According to r2SCAN+rVV10 with HSE06 band edges, the V_Cd defect in orthorhombic CdSnAsP (I2₁2₁2₁, #24) (under the most favorable growth conditions for the defect) (remark: further charges may be stable) has an E_f(q = 0, E_F = E_VBM) of 2.11 eV and an E_f(q = -2, E_F = E_VBM) of 2.77 eV. According to r2SCAN+rVV10 with HSE06 band edges, Zn vacancy in MgZnSe2 (Pmn21) (in the growth that favours it most) has an E_f(q = +3, E_F = E_VBM) of 1.64 eV, an E_f(q = +2, E_F = E_VBM) of 1.35 eV, an E_f(q = 0, E_F = E_VBM) of 2.65 eV, an E_f(q = -1, E_F = E_VBM) of 2.93 eV and an E_f(q = -2, E_F = E_VBM) of 4.47 eV. At the r2SCAN+rVV10 with HSE06 band edges level, the Y_Sc defect in monoclinic YSc₂In₃Se₆ (C2/m, #12) (under the most favorable growth conditions for the defect) shows an E_f(q = 0, E_F = E_VBM) of 0.02 eV. According to r2SCAN with HSE06 band edges, the Eu_Pb defect in orthorhombic Pb₅ZrTi₄O₁₅ (Cmm2, #35) (Wyckoff 4e, fractional coordinates (0, 0.2, -0.01), defect formation energy minimized over allowed chemical potentials) has an E_f(q = +1, E_F = E_VBM) of -1.46 eV and an E_f(q = 0, E_F = E_VBM) of 0.15 eV.